single-layer GaS topped by a parallel SnS2 monolayer that slides to take the stacking sequence from AbbA BcA to AbbA CaB (bottom-up stacking notation, uppercase anions, strained into a commensurate 1×1 cell) was studied in optB86b-vdW (remark: not checked against measurements), where its peak interlayer shear stress (out of AbbA BcA stacking) equals 313 MPa.
Within r2SCAN+rVV10, a bilayer of GaSe-type Ga2SSe (S-Ga-Ga-Se from the bottom) on PtSe2 sliding from AbC AbbA to AbC BccB stacking (sites lettered from the bottom, anions in capitals, strained to a common lattice) (remark: not checked against measurements; the shear stress is rough) is found to have a peak interlayer shear stress (out of AbC AbbA stacking) of 347 MPa.
Within DFT (LDA), a PtSSe (Se-Pt-S from the bottom) on PtS2 bilayer sliding from AbC AbC to AbC BcA stacking (bottom-up stacking notation, uppercase anions, strained into a commensurate 1×1 cell) (remark: not checked against measurements) is found to have a peak interlayer shear stress (out of AbC AbC stacking) of 1729 MPa.
Within r2SCAN+rVV10, a bilayer of GaSe-type GaInS2 (S-In-Ga-S from the bottom) on PtSe2 sliding from AbC AbbA to AbC BccB stacking (bottom-up stacking notation, uppercase anions, strained into a commensurate 1×1 cell) (remark: not checked against measurements; the shear stress is rough) is found to have a peak interlayer shear stress (out of AbC BccB stacking) of 315 MPa.
a parallel bilayer of HfS2 on GaS sliding from AbbA BcA to AbbA CaB stacking (sites lettered from the bottom, anions in capitals, strained to a common lattice) was studied in optB86b-vdW (remark: not checked against measurements), where its peak interlayer shear stress (out of AbbA BcA stacking) equals 352 MPa.
bilayer MoS2 (0° twist, sliding from AbA BcB to AbA CaC) (compressive normal stress of 8 GPa across the layers, letters run bottom to top, capital letters denote anions) was studied in optB86b-vdW (remark: not checked against measurements), where its peak interlayer shear stress equals 1890 MPa.
Within DFT (LDA), a bilayer of ZrSSe (S-Zr-Se from the bottom) on GaSe sliding from AbbA BcA to AbbA CaB stacking (sites lettered from the bottom, anions in capitals, strained to a common lattice) (remark: not checked against measurements) is found to have a peak interlayer shear stress (out of AbbA BcA stacking) of 399 MPa.
Within rev-vdW-DF2, an antiparallel bilayer of boron phosphide on WS2 sliding from AbA Ba to AbA Cb stacking (bottom-up stacking notation, uppercase anions, strained into a commensurate 1×1 cell) (remark: not checked against measurements) is found to have a peak interlayer shear stress (out of AbA Cb stacking) of 591 MPa.